DFT results

r2SCAN predicts that a neutral Se vacancy (site 2 of 4) in RbCrSnSe4 (Pm) (28-atom cell) (remark: doubtful: the moment doesn't fit the electron count, so bands are partly filled on this k-mesh) has a cell spin magnetic moment of 10.5 μ_B and a maximum site-projected spin moment of 3.141 μ_B.